Computed values

Formula	System	Method	Remark	Result
a free-standing (112) film of 8 cation layers cut from tetragonal (P42/nmc) Hf0.5Zr0.5O2	indexed on a 3.6 × 3.6 × 5.2 Å cell, Hf and Zr in alternate planes, with 3 H2O taken up on each face per 37 Å² cell	one-shot HSE06 on r2SCAN+rVV10 orbitals and geometries	the same calculation in r2SCAN+rVV10 missed its lab check; it may have no barrier to the lower form; only metastable	E<sub>surf</sub> (mean of both faces, relative to the crystal and free H2O at 0 K) -0.28 J/m²
substrate-free HfO<sub>2</sub> film 6 cation layers thick, cut parallel to the (100) plane of the cubic Fm-3m crystal	clean slab with symmetry constraints	one-shot HSE06 on r2SCAN+rVV10 orbitals and geometries	not checked against measurements; keeps its phase only while its symmetry is held	E<sub>surf</sub> (mean of both faces) 2.51 J/m²; energy above the bulk monoclinic (P21/c) polymorph 901.7 meV per cation
free-standing (001) slab of polar orthorhombic (Pca21) ZrO<sub>2</sub> with 6 cation layers	polar axis ∥ c, biaxial strain ε = -3%, 1 × (OH⁻ on the +P face, H⁺ on the −P face) added per 25 Å² surface cell	LDA on r2SCAN+rVV10 geometries	not checked against measurements	E<sub>surf</sub> (mean of both faces, relative to the equally strained crystal and free H2O at 0 K) 1.26 J/m²; energy relative to the bulk monoclinic (P21/c) phase without strain and free H2O at 0 K 404.5 meV per cation; bulk energy difference ΔE (equally strained parent crystal minus unstrained monoclinic P21/c) 74.6 meV per cation